transition-state theory on HSE06-D3(BJ)//r²SCAN+rVV10 predicts that the reaction C5H7O2* + H* → Hacac at a full inhibitor layer of acetylacetone (enol) (bound by Hacac + OH* → C5H7O2* + H2O; 2.0 per nm²) on amorphous TiO2 with 4.1 OH per nm² (1.46 nm² cell) (remark: r2SCAN+rVV10 missed its lab check on layers' densities and losses; a higher saddle may lie on the way; one patch of a glass that a learned potential made; the loss may only thin the layer) has a log10 of the site-normalized net reaction rate in s⁻¹ at 150 °C, with competing channels neglected of -2.9, a log10 of the site-normalized net reaction rate in s⁻¹ at 250 °C, with competing channels neglected of 1.2, a log10 of the site-normalized net reaction rate in s⁻¹ at 350 °C, with competing channels neglected of 4.0 and a log10 of the site-normalized net reaction rate in s⁻¹ at 450 °C, with competing channels neglected of 5.9.

transition-state theory on rev-vdW-DF2//r²SCAN+rVV10 gives the reaction Ru(tmm)(CO)3 → Ru(tmm)(CO)2* + CO (Ru(tmm)(CO)3 = tricarbonyl(trimethylenemethane)ruthenium) at a full inhibitor layer of butanethiol (bound by BuSH + OH* → C4H9S* + H2O; 3.1 per nm²) on amorphous Ta2O5 with 4.7 OH per nm² (1.27 nm² cell, gas at 10 Pa) (remark: not checked against measurements; from a constrained structure, not a true saddle; one patch of a glass that a learned potential made; the slab has a lower form; with estimated vibrations) a log10 of the site-normalized net reaction rate in s⁻¹ at 150 °C, with competing channels neglected of -15.9, a log10 of the site-normalized net reaction rate in s⁻¹ at 250 °C, with competing channels neglected of -13.0 and a log10 of the site-normalized net reaction rate in s⁻¹ at 350 °C, with competing channels neglected of -11.0.